Simulation summary

Formula; System; Functional; Remark; Quadrupole interaction constant C_Q of the ⁷¹Ga nucleus [MHz]
reduced-density amorphous InGaZnO4 (ρ = 5.24 g cm⁻³); "Ga atom (bonded to 4 O; 3.21 Å from the defect) at an O vacancy holding one H (charge -1; as H on metal; the missing O was bonded to 2 Ga and 1 Zn; nearest metals Ga at 2.0 Å, Ga at 2.2 Å, In at 2.6 Å, Zn at 2.6 Å and Ga at 3.3 Å)"; HSE06 on r2SCAN geometries; "such values missed their lab check; a learned potential made the glass; it may ionize in a larger cell; metals trap two of the electrons, and in HSE06 such forms are almost never as stable as charge +1"; 22.0